DFT results

| compound | symmetry | case | theory | remark | configurational energy relative to the ordered P-3m1 structure containing 29% unlike pairs [meV atom⁻¹] |
|---|---|---|---|---|---|
| Sc2Ge2Te5 | P-3m1 | P-3m1 ordering, 14% unlike pairs | PET-OMAD-S (machine-learned potential) | doubtful: it includes the strain energy of another functional's geometry | -26.48 |
| Ge2As2Te5 | P-3m1 | P-3m1 ordering, 0% unlike pairs | PET-OMat-S (machine-learned potential) | doubtful: it includes the strain energy of another functional's geometry | 26.57 |